First-principles data

Compound; Case; Method; Remark; C-13 Fermi contact hyperfine constant A_iso of the most spin-polarized atom, charge state 0 [MHz]
Al on Si's site near the interface of SiO2 on the polar faces of 4H-SiC; 3.2 Å into the 4H-SiC from interface 1, the Si face, (0001), of 4H-SiC against SiO2, at a site bonded to 4 C; HSE06 hybrid DFT; "one site in one model; a charge may be bound only by the small cell; this method missed its lab check"; 14.1